First-principles data

- amorphous InGaZnO4 of low density (5.24 g/cm³), In atom (neighbours O at 2.10, 2.21, 2.27, 2.27, 2.27 and 2.43 Å; H at 2.31 Å; nearest metal Zn at 3.01 Å; 2.31 Å from the defect) at an O vacancy with one H 4.1 Å away (charge 0; as H on metal; the missing O was bonded to 2 In and 1 Zn; the metals nearest to the vacant site are In at 1.8 Å, In at 1.9 Å, Zn at 2.2 Å, Zn at 2.5 Å and In at 3.5 Å): r2SCAN (remark: a learned potential made the glass; this form is never the stable one in HSE06) s-projected atomic spin population (PAW sphere) 0.006 electrons, p-electron spin moment of the atom within its PAW sphere 0.003 electrons, d-orbital spin population in the atom's PAW sphere 0.001 electrons